Computed values

According to HSE06, BaSnV2O7 (space group Pc) has a computed band gap of 3.33 eV.
At the r²SCAN level, KNaMgBr2Cl2 (space group Pnma) shows a ΔH_f of -1.97 eV per atom.
According to phonons alone in r²SCAN, at 300 K, hexagonal chromium phosphide (space group #187) (spin-orbit: if heavy) has a phonon-limited electrical resistivity at room temperature of 21.42 μΩ cm and a r2SCAN electron mean free path at room temperature, including any spin-orbit correction of 5.6 nm.
At the r²SCAN level, monoclinic Au2InSb (space group #6) shows a G of 21 GPa and a modulus of elasticity of 58 GPa.